Calculated properties

When Nb6As5P (C2, no. 5) (+2% biaxial strain in the (001) plane) is calculated with DFT-PBE, the volume is 18 Å³/atom.

We ran r2SCAN+D3(BJ) on Al8N5P3 (P3m1, no. 156) and found that its density is 2.370 g/cm³, its mean distance to the nearest neighbour is 2.021 Å, its lattice constant a is 3.113 Å, its lattice constant c is 31.61 Å and its mean distance from the Al site to its first shell of neighbours is 1.951 Å.

We ran MACE-MPA-0+D3(BJ) (machine-learned potential) on ordered CoGe0.25Si0.75 (R3, no. 146) (-1% uniaxial strain along [11-20]) and found that its energy relative to the unstrained cell is 1.195 meV/atom and its uniaxial stress, positive in tension is -3.567 GPa.

We ran DFT (LDA) on Ga3Al2InN3P3 (P31m) (-1.5% biaxial strain in the (11-20) plane) and found that its energy relative to the unstrained cell is 5.172 meV/atom and its mean in-plane stress, positive in tension is -3.681 GPa.